We ran TASK on the oxygen vacancy with added hydrogen near the interface between SiO$_2$ and (001) silicon (depth in Si = 0.3 Å, relative to interface 1) (remark: one site in one model; shallow levels aren't counted; its depth differs with its charge) and found that its stable charge with the Fermi level at the VBM of Si is 1 e and its stable charge with the Fermi level at the CBM of Si is -1 e.

We ran TASK on an O vacancy with added Cl near the interface of Si4O5N2 on Si(001) (0.3 Å into the amorphous Si4O5N2 from interface 1) (remark: one site in one model; shallow levels aren't counted; the passivant doesn't stay bonded at the defect; its depth differs with its charge) and found that its stable charge with the Fermi level at the VBM of Si is 1 e and its stable charge with the Fermi level at the CBM of Si is -1 e.